First-principles data

Lu2Be2SiO7 [P-421m] | DFT (r2SCAN) | bulk modulus 178 GPa
CoNi7Si8 [P-1] | DFT (r2SCAN) | bulk modulus 185 GPa
Bi2NiO4 [P4/ncc] | r²SCAN+rVV10 | bulk modulus 78 GPa
CuIn2Al2F15 [P21/c] | r²SCAN+rVV10 | bulk modulus 40 GPa
Zr6Pd16Al7 [Fm-3m] | DFT (r2SCAN) | bulk modulus 164 GPa
Tm2Pt [Pnma] | DFT (r2SCAN) | bulk modulus 83 GPa
Na2Ti5O11 [C2/m] | DFT (PBEsol) | bulk modulus 150 GPa
Ba5BeB2N6 [P4/mmm] | r²SCAN+rVV10 | bulk modulus 71 GPa
(As4S5)(S8)3 [P1] | r²SCAN+rVV10 | bulk modulus 9 GPa
Nb11RuSi24 [C2] | DFT (r2SCAN) | bulk modulus 174 GPa
W4ReSi10 [I4/mmm] | DFT (r2SCAN) | bulk modulus 236 GPa
Al4Si13C15PN3 [P3] | DFT (r2SCAN) | bulk modulus 221 GPa